Calculated properties

Within DFT-PBEsol, silicon(IV) oxide (space group P3$_1$21, No. 152) (α-quartz type, under purely uniaxial tensile stress along [10$\bar{1}$$\bar{1}$]) (remark: the same calculation in r2SCAN missed its lab check; the functionals may not fail in the same way; the indices depend on the axes' setting, which may be turned 180° about c from the usual one) is found to have an ideal tensile strength (first peak of the true stress) of 3.83 GPa. Within rev-vdW-DF2, MoS2 (space group P63/mmc) (2H polytype, in tension along [2-1-10], other stresses relaxed) (remark: the same calculation in r2SCAN+rVV10 missed its lab check; the structure may change to another form before the highest stress) is found to have an ideal tensile strength (first peak of the true stress) of 16.6 GPa.